DFT results

crystal & case & method & remark & Arrhenius activation energy for reaction from the adsorbed state (250 °C) [eV] & log10 of the first-order rate constant for reaction of the adsorbed species, in s⁻¹, at 250 °C & decadic logarithm of the reverse reaction rate constant, k in s⁻¹, at 250 °C & log10 of the fraction of impinging molecules that react at 250 °C \\
\hline
methylated a-SiO₂ representing SiOCH, with surface densities of 2.8 nm⁻² for Si-CH₃ and 1.4 nm⁻² for OH & reaction O-H* + SiCl4 → O-SiCl3* + HCl, cell footprint 1.45 nm², gas pressure set to 10 Pa & transition-state theory on rev-vdW-DF2//r2SCAN+rVV10 & this method missed its lab check on sticking probabilities; one patch of a glass that a learned potential made; the slab may have a lower form & 0.94 & 2.3 & -1.7 & -10.4 \\
amorphous HfO₂ surface bearing 6.7 OH groups per nm² & reaction OH* + toluidine → C7H8N* + H2O (toluidine = p-toluidine), cell footprint 1.19 nm², gas pressure set to 10 Pa & transition-state theory on ωB97M-V//r2SCAN+rVV10 & r2SCAN+rVV10 missed its lab check on sticking probabilities; one patch of a glass that a learned potential made; with estimated vibrations & 1.12 & 2.0 & 12.8 & -6.5 \\